Q: What does r2SCAN shifted to the HSE06 gap give for Ce(CN2)Cl (space group P21/m)?
A: The refractive index in the long-wavelength limit is 1.94, the ε_inf is 3.77, the refractive index n (λ = 589 nm) is 1.97, the birefringence in the long-wavelength limit is 0.354, the birefringence at 589 nm is 0.375 and the Abbe number (νd) is 47.

Q: What does r2SCAN+rVV10 give for PbOsBr6 (space group C2/c)?
A: The number of electrons in occupied 6s states per Pb atom is 2.0, the band center ε_6s − E_VBM of occupied Pb states is -7.57 eV, the number of electrons in occupied 6p states per Pb atom is 1.4, the number of electrons in occupied 5d states per Os atom is 6.3, the band center ε_5d − E_VBM of occupied Os states is -3.09 eV and the number of electrons in occupied 4p states per Br atom is 5.3.

Q: What does r2SCAN give for CuNpSe2 (space group P2_1/c, No. 14)?
A: The Cu–Se nearest-neighbor distance is 2.44 Å and the Np–Se nearest-neighbor distance is 2.95 Å.

Q: What does r2SCAN give for LaPtGaSi (space group Cmcm, No. 63)?
A: The cell volume per atom is 21 Å^3/atom.

Task: estimate the HSE06 result for Na2Cd2O3 (space group P2_1/c, No. 14).
Answer: calculated energy gap 1.5 eV

Task: estimate the r2SCAN shifted to the HSE06 gap result for LiPaTiO5 (space group C2/c, No. 15).
Answer: photon energy at which the direct absorption coefficient reaches 1 μm⁻¹ 5.41 eV, calculated energy difference ΔE (absorption onset minus band gap) 0.33 eV, photon energy at which the direct absorption coefficient reaches 10 μm⁻¹ 5.71 eV, coefficient of direct absorption for 589 nm light 0.00 per μm and ideal solar cell efficiency for a 0.5 μm thick absorber with direct absorption only 0.0 %

Task: estimate the r2SCAN result for SmCrGe3 (space group P6_3/mmc, No. 194).
Answer: chromium electric field gradient (Vzz) -1.71 ×10²¹ V/m², EFG asymmetry (Cr) 0.00, abs(CQ) for Cr 6.22 MHz, maximum chromium nuclear quadrupole resonance (NQR) frequency 3.11 MHz, germanium electric field gradient (Vzz) -1.77 ×10²¹ V/m² and EFG asymmetry (Ge) 0.13

Task: estimate the r2SCAN result for Sc2Fe3Al (space group P63/mmc) (remark: metallic, and in good metals electrons carry most of the heat).
Answer: B/G 1.53, longitudinal sound velocity 6.12 km s⁻¹, S-wave velocity VS 3.61 km s⁻¹, average sound velocity 4.00 km s⁻¹, characteristic Debye temperature Θ 480 K and glass limit of κ_lat 1.2 W m⁻¹ K⁻¹

Task: estimate the r2SCAN+rVV10 result for Y2Bi (space group P4/nmm, No. 129).
Answer: Y–Bi nearest-neighbor distance 3.17 Å and smallest yttrium–yttrium separation d_min 3.20 Å

Q: What does r2SCAN give for KEu2CuS6 (space group Fddd)?
A: The saturation magnetization is 0.58 T and the spin polarisation P(EF) is 100 %.

Q: What does r2SCAN give for Li2CaOsO6 (space group P2_1/c, No. 14)?
A: The Os–O nearest-neighbor distance is 1.83 Å, the Li–O nearest-neighbor distance is 1.98 Å and the Ca–O nearest-neighbor distance is 2.25 Å.

Q: What does r2SCAN give for TaNbMn2 (space group Fm-3m, No. 225)?
A: The L* value is 83, the CIELAB red-green coordinate a* is -1, the CIELAB b* is 0.00 and the C* (CIELAB color) is 1.

Task: estimate the r2SCAN result for Ta2V3Pt (space group P63/mmc).
Answer: g(EF) 0.80 per eV per atom

Task: estimate the r2SCAN+rVV10 result for RbKPaCl6 (space group P-31c, No. 163).
Answer: band center ε_5f − E_VBM of occupied Pa states -1.63 eV, number of electrons in occupied 3p states per Cl atom 5.4 and band center ε_3p − E_VBM of occupied Cl states -4.01 eV

Q: What does r2SCAN give for Mn2CoInC (space group P4/mmm)?
A: The Mn local moment is 3.04 Bohr magnetons, the Co local moment is 1.25 Bohr magnetons, the In local moment is -0.14 Bohr magnetons and the C local moment is -0.17 Bohr magnetons.

Task: estimate the r2SCAN+rVV10 result for InSb2Te (space group C2/m, No. 12).
Answer: In-5s N(EF) per eV per In atom 0.15, In-5p N(EF) per eV per In atom 0.18, Sb-5s N(EF) per eV per Sb atom 0.047, Sb-5p N(EF) per eV per Sb atom 0.25, Te-5s N(EF) per eV per Te atom 0.017 and Te-5p N(EF) per eV per Te atom 0.45